Simulation summary

LDA predicts that In2GaPAs2 (I-4m2) (remark: doubtful) has an elastic stiffness constant C44 of 44.26 GPa, a Poisson's ratio νH in the Hill approximation of 0.279, a HV (empirical estimate) of 5.072 GPa, an aggregate compressional wave velocity VP of 4.529 km/s, a polycrystalline transverse sound velocity of 2.507 km/s and an elastic Debye temperature θD of 284.9 K.